Computed values

Task: estimate the DD-PBE0 on HSE06 geometries result for S at the C position adjacent to a Si vacancy defect in 4H-SiC (space group #186) (4H polytype, charge 0, spin 1, on the hexagonal site of C and the hexagonal site of Si, about Cs symmetry, nucleus: C with 3 Si at 1.82 Å, 3.33 Å from the atom with the most spin).
Answer: ¹³C Fermi contact term a 48.8 MHz, b(¹³C) (where A∥ = a + 2b) 19.5 MHz and N↑ − N↓ in the atom's Voronoi cell 0.441 electrons